First-principles data

Co6Ni2SiGe3 in P3m1 | DFT (PBEsol) | lattice constant a: 3.925 Å | lattice constant c: 9.878 Å | density: 9.036 g/cm³ | mean distance to the nearest neighbour: 2.324 Å